First-principles data

formula & case & functional & remark & result \\
\hline
amorphous Al2O3 with 7.2 OH per nm² & reaction C8H11O3Si* + H* → C8H12O3Si at a full inhibitor layer of trimethoxy(phenyl)silane (bound by SiPh(OMe)3 + H* → SiC8H11O2* + CH4O; 1.8 per nm²), 1.11 nm² cell & r²SCAN+rVV10 & one patch of a glass that a learned potential made; the slab has a lower form & q$_B$(reacting Al, TS) from Bader charge analysis 2.59 e; q$_B$(reacting H, TS) from Bader charge analysis 0.64 e \\
clean (110) surface of molybdenum & reaction AlCl3 → AlCl2* + Cl* at a full inhibitor layer of butanethiol (bound by BuSH → C4H9S* + ½ H2; 5.9 per nm²), less one molecule per cell,, simulation cell cross-section 1.54 nm² & r²SCAN+rVV10 & - & q$_B$(reacting Al, TS) from Bader charge analysis 1.67 e; q$_B$(reacting Cl, TS) from Bader charge analysis -0.71 e \\